First-principles data

1. RuSi (space group R-3m, no. 166): PBE density of states within about 0.4 eV of the Fermi level 0.154 states/eV per atom
2. NbBiCa2O6 (space group Amm2, no. 38): r2SCAN lattice constant a 7.421 Å, lattice constant b 5.958 Å, lattice constant c 9.504 Å
3. GaInAsSb (space group P3m1, no. 156): PBEsol lattice constant a 4.293 Å, lattice constant c 7.134 Å, density 5.559 g/cm³, mean distance to the nearest neighbour 2.608 Å, shortest distance between two atoms 2.577 Å
4. wurtzite MgO (11-20) surface, 9.9 Å film: r2SCAN+rVV10 theoretical smallest direct gap 3.692 eV [expt.: bulk MgO (Fm-3m): band gap = 7.8 eV (direct)]
5. Nb3As (space group Pm-3n): PBEsol density 8.944 g/cm³, mean distance to the nearest neighbour 2.616 Å, lattice constant a 5.083 Å, mean distance from Nb to its 14 nearest neighbours 2.954 Å
6. Mg6SiGe2 (space group Immm, no. 71): PET-OMAD-S (machine-learned potential) volume 21.3 Å³ per atom
7. GeSc2Te4 (space group I-4m2, no. 119): PET-MAD-S 1.6 (machine-learned potential) formation energy -0.95 eV per atom
8. wurtzite AlP (11-20) surface (space group P6_3mc, no. 186), 9.7 Å film: PET-OMat-S (machine-learned potential) surface energy 0.80 J/m²